At the PBEsol level, hexagonal Gd2O3 (P-3m1) (-0.8% biaxial strain in the (11-20) plane) shows a hole mass (harmonic mean over directions) of 1.014 m_e, a largest spin moment on one atom of 6.777 μB, an energy relative to the unstrained cell of 1.173 meV/atom and a mean in-plane stress, positive in tension of -1.508 GPa.
At the GFN1-xTB (tight binding) level, Mo<sub>3</sub>S<sub>6</sub>Se<sub>2</sub>W (#44) (under 2 GPa) (remark: doubtful: it relaxed to a cell whose proportions differ from the given one's by over 8%) shows a hole mass (harmonic mean over directions) of 1.036 m_e.
According to r2SCAN, K<sub>2</sub>Na<sub>2</sub>PoSe (#129) has a hole mass (harmonic mean over directions) of 0.698 m_e.
At the mBEEF level, C6Cl4S4 (P21/c) shows a hole mass (harmonic mean over directions) of 3.176 m_e.